{"compound": "amorphous SiO2 of low density", "system": "reaction Si-O + H2O → Si-OH + H-O of one molecule with one Si-O bond, at one 1.63 Å bond picked for a low transition state and for a low product, with the attacked Si bonded to 4 O, and the leaving O to 2 Si at an angle of 160° to the bond", "method": "r2SCAN on r2SCAN+rVV10 geometries", "remark": "barely checked against measurements; the glass is a bond-switching model; probably about 0.2 eV too low, to judge by coupled cluster on molecules", "energy of the transition state with respect to the separated reactants (free molecule and glass) [eV]": 0.62, "barrier to reaction from the molecule's energetically most favourable state beside the bond [eV]": 1.01}